cesium rubidium indium bromide CsRb$_3$In$_2$Br$_6$ in C2/m | r2SCAN+rVV10 | density of states effective mass for electrons: 0.65 m_0 | effective density of states in the conduction band at 300 K: 1.3e+19 cm^-3 | energy of the next conduction band above the lowest one: 0.19 eV | effective mass of holes: 9.3 m_0 | hole DOS mass m$_{dh}$: 14 m_0 | N$_V$ (300 K): 1.4e+21 cm^-3
MnGe2F6 in P21/c | r2SCAN+U | density of states effective mass for electrons: 2.1 m_0 | effective density of states in the conduction band at 300 K: 7.5e+19 cm^-3 | spacing of the two lowest conduction bands in the spin channel of the CBM: 0.08 eV | effective mass of holes: 5.5 m_0 | hole DOS mass m$_{dh}$: 5.9 m_0 | N$_V$ (300 K): 3.6e+20 cm^-3
Mn$_2$P$_2$O$_7$ in P2$_1$/c | r2SCAN+U | density of states effective mass for electrons: 0.48 m_0 | effective density of states in the conduction band at 300 K: 8.4e+18 cm^-3 | spacing of the two lowest conduction bands in the spin channel of the CBM: 0.60 eV | effective mass of holes: 5.7 m_0 | hole DOS mass m$_{dh}$: 7.5 m_0 | N$_V$ (300 K): 5.1e+20 cm^-3
silver zinc indium telluride AgZnInTe$_3$ in Cm | r2SCAN+rVV10 | density of states effective mass for electrons: 0.086 m_0 | effective density of states in the conduction band at 300 K: 6.3e+17 cm^-3 | energy of the next conduction band above the lowest one: 1.43 eV | effective mass of holes: 0.44 m_0 | hole DOS mass m$_{dh}$: 1.4 m_0 | N$_V$ (300 K): 4.3e+19 cm^-3
C$_{22}$H$_{24}$O$_4$S$_2$ in P$\bar{1}$ | r2SCAN+rVV10 | density of states effective mass for electrons: 4.7 m_0 | effective density of states in the conduction band at 300 K: 2.6e+20 cm^-3 | energy of the next conduction band above the lowest one: 0.24 eV | effective mass of holes: 4.4 m_0 | hole DOS mass m$_{dh}$: 4.9 m_0 | N$_V$ (300 K): 2.7e+20 cm^-3
InAlN2 in I-42d | r2SCAN | density of states effective mass for electrons: 0.21 m_0 | effective density of states in the conduction band at 300 K: 2.3e+18 cm^-3 | energy of the next conduction band above the lowest one: 1.67 eV | effective mass of holes: 1.2 m_0 | hole DOS mass m$_{dh}$: 1.4 m_0 | N$_V$ (300 K): 4.1e+19 cm^-3
yttrium silver tin sulfide YAgSnS$_3$ in Pnma | r2SCAN | density of states effective mass for electrons: 1.2 m_0 | effective density of states in the conduction band at 300 K: 3.4e+19 cm^-3 | energy of the next conduction band above the lowest one: 0.00 eV | effective mass of holes: 0.46 m_0 | hole DOS mass m$_{dh}$: 0.57 m_0 | N$_V$ (300 K): 1.1e+19 cm^-3
MgCrVO4 in Imma | r2SCAN+U | density of states effective mass for electrons: 3.1 m_0 | effective density of states in the conduction band at 300 K: 1.4e+20 cm^-3 | spacing of the two lowest conduction bands in the spin channel of the CBM: 0.22 eV | spin splitting between the conduction band edges: 0.97 eV | effective mass of holes: 3.8 m_0 | hole DOS mass m$_{dh}$: 2.9 m_0
Ba$_2$TmSbO$_6$ in Fm$\bar{3}$m | r2SCAN | density of states effective mass for electrons: 0.40 m_0 | effective density of states in the conduction band at 300 K: 6.2e+18 cm^-3 | energy of the next conduction band above the lowest one: 0.77 eV | effective mass of holes: 2.2 m_0 | hole DOS mass m$_{dh}$: 7.1 m_0 | N$_V$ (300 K): 4.7e+20 cm^-3
CuHPO4 in R-3 | r2SCAN | density of states effective mass for electrons: 8.9 m_0 | effective density of states in the conduction band at 300 K: 6.6e+20 cm^-3 | spacing of the two lowest conduction bands in the spin channel of the CBM: 0.00 eV | effective mass of holes: 14 m_0 | hole DOS mass m$_{dh}$: 16 m_0 | N$_V$ (300 K): 1.6e+21 cm^-3
potassium magnesium beryllium phosphide K$_2$MgBeP$_2$ in Ibam | r2SCAN+rVV10 | density of states effective mass for electrons: 0.53 m_0 | effective density of states in the conduction band at 300 K: 9.7e+18 cm^-3 | energy of the next conduction band above the lowest one: 0.30 eV | effective mass of holes: 0.84 m_0 | hole DOS mass m$_{dh}$: 1.9 m_0 | N$_V$ (300 K): 6.7e+19 cm^-3
Y3In5O12 in Ia-3d | r2SCAN | density of states effective mass for electrons: 0.31 m_0 | effective density of states in the conduction band at 300 K: 4.4e+18 cm^-3 | energy of the next conduction band above the lowest one: 1.92 eV | effective mass of holes: 4.8 m_0 | hole DOS mass m$_{dh}$: 10 m_0 | N$_V$ (300 K): 8.4e+20 cm^-3